DFT results

When an Ar dopant on a Ru site (Ar_Ru) in RuAl [Pm-3m, No. 221] is calculated with RPBE (remark: not checked against measurements; may not be converged with the cell's size), the formation energy above that of the most favorable Ar site, at the Ru-rich extreme where the formation energy of a native defect falls to zero is 0.00 eV, the formation energy above that of the most favorable Ar site, at the Al-rich extreme where the formation energy of a native defect falls to zero is 0.00 eV and the formation energy relative to the most stable Ar site, at the midpoint of the chemical potential range is 0.00 eV.
We ran r2SCAN on an Ar dopant on a Ni site (Ar_Ni) in NiAl [Pm-3m, No. 221] (remark: not checked against measurements) and found that its formation energy above that of the most favorable Ar site, at the Ni-rich extreme where the formation energy of a native defect falls to zero is 1.25 eV, its formation energy above that of the most favorable Ar site, at the Al-rich extreme where the formation energy of a native defect falls to zero is 0.00 eV and its formation energy relative to the most stable Ar site, at the midpoint of the chemical potential range is 0.23 eV.
When off-center Ar_Ti in TiSi2 [Fddd, No. 70] (with a the shortest axis and c the longest) is calculated with RPBE (remark: not checked against measurements; a host atom left its site as it relaxed), the formation energy above that of the most favorable Ar site, at the Ti-rich extreme where the formation energy of a native defect falls to zero is 3.78 eV, the formation energy above that of the most favorable Ar site, at the Si-rich extreme where the formation energy of a native defect falls to zero is 0.00 eV and the formation energy relative to the most stable Ar site, at the midpoint of the chemical potential range is 1.26 eV.